{"compound": "orthorhombic SrCaAg6", "space_group": "Pmm2", "method": "DFT (PBEsol)", "formation energy from the elements [eV per atom]": -0.2}
{"compound": "orthorhombic SnGe3", "space_group": "Cmcm", "method": "vdW-DF3-opt1", "remark": "doubtful: it includes the strain energy of another functional's geometry", "formation energy from the elements [eV per atom]": 0.0}
{"compound": "rhombohedral Rb2KCu3AsP", "space_group": "R3m", "method": "r2SCAN+D3(BJ)", "remark": "doubtful: it includes the strain energy of another functional's geometry", "formation energy from the elements [eV per atom]": -0.3}
{"compound": "monoclinic Bi5SbS3Te6", "space_group": "Cm", "system": "2D slab, 1 layer", "method": "r2SCAN+D3(BJ)+SOC", "formation energy from the elements [eV per atom]": -0.1}